First-principles data

compound; symmetry; system; method; remark; result
reactant complex of the gas-phase ligand exchange Al(CH3)F2 + Al(CH3)3 → Al(CH3)2F + Al(CH3)2F; -; S = 0; ωB97X-D3(BJ); -; "Al-F distance (bond that the reaction forms) 3.52 Å; Al-F Mayer bond order (bond that the reaction forms) 0.00"
(2×2)-O_hcp/Ru(0001) at θ_O = 0.25; -; "W atom (in Cl4W; bonded to 4 Cl, and to O and 2 Ru of the surface) of reacted WCl6 (split into Cl4W (on O and Ru) and 2 × Cl (on Ru)), surface coverage 0.99 nm⁻²"; RPBE ΔSCF on r2SCAN+rVV10 geometries; "not checked against measurements; other products may be lower; less sure for a transition metal in a compound"; core-level W 4f7/2 binding-energy shift (relative to W bonded to 6 Cl in gaseous WCl6, after adding the adsorbate-free surface's work function) -4.87 eV
monoclinic ZrO2; P21/c; Pb on Zr's site, charge -1, spin 1/2, about C1 symmetry; r2SCAN on HSE06 geometries; this charge is never the stable one; "net spin on all the O atoms 0.63 electrons; net spin on all the Pb atoms 0.31 electrons; net spin on all the Zr atoms 0.06 electrons"
the reaction Al(C2H5)2* + RuCl4* → Al(C2H5)2Cl* + RuCl3* on Al/Ru-terminated RuAl(110); -; -; harmonic transition-state theory on rev-vdW-DF2; this method missed its lab check on barriers; "log10 of the forward rate constant in s⁻¹ (200 °C, per site at unit coverages) 7.6; log10 of the forward rate constant in s⁻¹ (300 °C, per site at unit coverages) 8.4; log10 of the forward rate constant in s⁻¹ (400 °C, per site at unit coverages) 9.1; log10 of the backward rate constant in s⁻¹ (300 °C, per site at unit coverages) 9.9"
trigonal tellurium; P3_121, no. 152; substitutional I atom; HSE06 + a hydrogenic model with r2SCAN's band mass; "an unsure finite-size correction; spin-orbit coupling matters here, and is left out; this method missed its lab check"; "transition level above valence band (+1/0) 0.61 eV; transition level below conduction band (+1/0) 0.00 eV"
YAl3N4; Cm, no. 8; Y-site Pd, alloy with ordered site occupancies; DD-RSH-CAM; -; "zero phonon line (hole capture at charge -1) 2.22 eV; relaxation energy (hole capture at charge -1) 0.52 eV; mean phonon energy (hole capture at charge -1) 72 meV; lower bound on the Huang Rhys factor (hole capture at charge -1) 7.1; classical barrier to nonradiative capture (hole capture at charge -1) 1.41 eV; emission peak if radiative (hole capture at charge -1) 1.70 eV"
α-cristobalite SiO2(101) surface with OSiMe3 and OH densities of 2.4 and 2.4 nm⁻²; -; reaction O-H* + AlMe3 → O-AlMe2* + CH4 (first ligand exchange), slab area 1.63 nm² per cell; HSE06-D3(BJ)//r2SCAN+rVV10 with a ωB97M-V cluster correction; "not checked against measurements; includes a rearrangement after desorption"; desorption energy of the gaseous product -0.19 eV
Co diffusion along the Σ5 (310)[001] symmetric tilt grain boundary in fcc Rh; -; -; r2SCAN; this method missed its lab check; "energy of the substitutional Co above the most stable state of Co there 0.00 eV; energy of the pair of substitutional Co and a vacancy on Rh sites above the most stable state of Co there 1.32 eV; energy of the Co interstitial or interstitialcy above the most stable state of Co there 0.43 eV"